{"formula": "Tm-Mg-Zn compound TmMgZn2", "sg": "#225", "xc": "PBEsol, quasi-harmonic to first order", "mean linear thermal expansivity at 300 K calculated with the PBEsol functional [ppm/°C]": 15.7, "mean linear CTE (300–1000 K, PBEsol) [ppm/°C]": 16.3, "average Grüneisen parameter at 300 K (PBEsol)": 1.49, "PBEsol thermal pressure coefficient at 300 K [MPa/K]": 3.20}
{"formula": "PaB2", "sg": "P6/mmm", "xc": "PBEsol, quasi-harmonic to first order", "mean linear thermal expansivity at 300 K calculated with the PBEsol functional [ppm/°C]": 5.4, "mean linear CTE (300–1000 K, PBEsol) [ppm/°C]": 7.2, "average Grüneisen parameter at 300 K (PBEsol)": 1.27}
{"formula": "palladium mercury thallium selenide (Pd3HgTlSe2)", "sg": "#166", "xc": "PBEsol, quasi-harmonic to first order", "mean linear thermal expansivity at 300 K calculated with the PBEsol functional [ppm/°C]": 16.4, "mean linear CTE (300–1000 K, PBEsol) [ppm/°C]": 16.9, "average Grüneisen parameter at 300 K (PBEsol)": 1.83}
{"formula": "K2Sn2O3", "sg": "I213", "xc": "PBEsol, quasi-harmonic to first order", "mean linear thermal expansivity at 300 K calculated with the PBEsol functional [ppm/°C]": 34.4, "average Grüneisen parameter at 300 K (PBEsol)": 1.39, "PBEsol thermal pressure coefficient at 300 K [MPa/K]": 2.48}
{"formula": "strontium rhodium mercury hydride (SrRhHgH)", "sg": "#187", "xc": "PBEsol, quasi-harmonic to first order", "mean linear thermal expansivity at 300 K calculated with the PBEsol functional [ppm/°C]": 11.1, "mean linear CTE (300–1000 K, PBEsol) [ppm/°C]": 12.5, "average Grüneisen parameter at 300 K (PBEsol)": 1.31, "PBEsol thermal pressure coefficient at 300 K [MPa/K]": 2.53}
{"formula": "Li-Cu-Al compound LiCuAl", "sg": "#189", "xc": "PBEsol, quasi-harmonic to first order", "mean linear thermal expansivity at 300 K calculated with the PBEsol functional [ppm/°C]": 18.8, "average Grüneisen parameter at 300 K (PBEsol)": 1.50}
{"formula": "lithium hafnium titanium nitride (LiHf2TiN4)", "sg": "#119", "xc": "PBEsol, quasi-harmonic to first order", "mean linear thermal expansivity at 300 K calculated with the PBEsol functional [ppm/°C]": 9.1, "mean linear CTE (300–1000 K, PBEsol) [ppm/°C]": 10.5, "average Grüneisen parameter at 300 K (PBEsol)": 2.07}
{"formula": "ScNiAl2", "sg": "Cmcm", "xc": "PBEsol, quasi-harmonic to first order", "mean linear thermal expansivity at 300 K calculated with the PBEsol functional [ppm/°C]": 10.6, "mean linear CTE (300–1000 K, PBEsol) [ppm/°C]": 11.5, "average Grüneisen parameter at 300 K (PBEsol)": 1.46}
{"formula": "barium silicide (BaSi2)", "sg": "#194", "xc": "PBEsol, quasi-harmonic to first order", "mean linear thermal expansivity at 300 K calculated with the PBEsol functional [ppm/°C]": 11.5, "mean linear CTE (300–1000 K, PBEsol) [ppm/°C]": 12.3, "average Grüneisen parameter at 300 K (PBEsol)": 1.25, "PBEsol thermal pressure coefficient at 300 K [MPa/K]": 1.95, "measured": "BaSi2 (Pnma): linear thermal expansion coefficient = 8.4 10⁻⁶/K (300 to 1373 K)"}
{"formula": "lithium zirconium sulfide (LiZr2S4)", "sg": "#227", "xc": "PBEsol, quasi-harmonic to first order", "mean linear thermal expansivity at 300 K calculated with the PBEsol functional [ppm/°C]": 8.0, "mean linear CTE (300–1000 K, PBEsol) [ppm/°C]": 9.3, "average Grüneisen parameter at 300 K (PBEsol)": 0.80, "PBEsol thermal pressure coefficient at 300 K [MPa/K]": 1.45}
{"formula": "ThAu2Al2", "sg": "I4/mmm", "xc": "PBEsol, quasi-harmonic to first order", "mean linear thermal expansivity at 300 K calculated with the PBEsol functional [ppm/°C]": 10.0, "mean linear CTE (300–1000 K, PBEsol) [ppm/°C]": 10.4, "average Grüneisen parameter at 300 K (PBEsol)": 1.92, "PBEsol thermal pressure coefficient at 300 K [MPa/K]": 3.77}
{"formula": "Er-Mg-Tl compound ErMgTl", "sg": "#189", "xc": "PBEsol, quasi-harmonic to first order", "mean linear thermal expansivity at 300 K calculated with the PBEsol functional [ppm/°C]": 15.0, "mean linear CTE (300–1000 K, PBEsol) [ppm/°C]": 15.5, "average Grüneisen parameter at 300 K (PBEsol)": 1.63, "PBEsol thermal pressure coefficient at 300 K [MPa/K]": 2.70}
{"formula": "AsBSi8", "sg": "#1", "xc": "PBEsol, quasi-harmonic to first order", "mean linear thermal expansivity at 300 K calculated with the PBEsol functional [ppm/°C]": 3.0, "mean linear CTE (300–1000 K, PBEsol) [ppm/°C]": 4.2, "average Grüneisen parameter at 300 K (PBEsol)": 0.50, "PBEsol thermal pressure coefficient at 300 K [MPa/K]": 0.87}
{"formula": "Y3ZrC2H4", "sg": "#164", "xc": "PBEsol, quasi-harmonic to first order", "mean linear thermal expansivity at 300 K calculated with the PBEsol functional [ppm/°C]": 10.2, "mean linear CTE (300–1000 K, PBEsol) [ppm/°C]": 13.2, "average Grüneisen parameter at 300 K (PBEsol)": 1.68}
{"formula": "Li-Pd-Zn-Ga compound Li2PdZnGa2", "sg": "#164", "xc": "PBEsol, quasi-harmonic to first order", "mean linear thermal expansivity at 300 K calculated with the PBEsol functional [ppm/°C]": 25.5, "average Grüneisen parameter at 300 K (PBEsol)": 2.06, "PBEsol thermal pressure coefficient at 300 K [MPa/K]": 5.56}
{"formula": "zirconium tantalum nitride (ZrTaN2)", "sg": "#194", "xc": "PBEsol, quasi-harmonic to first order", "mean linear thermal expansivity at 300 K calculated with the PBEsol functional [ppm/°C]": 5.9, "mean linear CTE (300–1000 K, PBEsol) [ppm/°C]": 7.1, "average Grüneisen parameter at 300 K (PBEsol)": 1.83}